DFT results

- clean (111) surface of iridium, band of the rock of CH3 bonded to C (mixed with the twist of CH2 bonded to C and Ir; twist of CH2 bonded to C and Zn; the highest in wavenumber of 3 such; 2 modes per cell) at the reacting site before the step ZnEt* → Zn* + Et* (earlier: ZnEt2 dissociates at its bond to Et), 1.0 nm² cell: r²SCAN+rVV10 (remark: noisy force constants) assigned motion's contribution to the vibrational band 45 %
- hydroxylated α-cristobalite SiO2(101) (single silanols, 4.9 OH/nm²), band of the torsion of OH bonded to Si (one mode per cell) at the reacting site before the step O-Mo(NMe2)3* → O-MoH(NMe2)2* + MeN=CH2 (earlier: Mo(NMe2)4 binds at O-H and loses NMe2 as HNMe2), 1.6 nm² cell: r²SCAN+rVV10 assigned motion's contribution to the vibrational band 79 %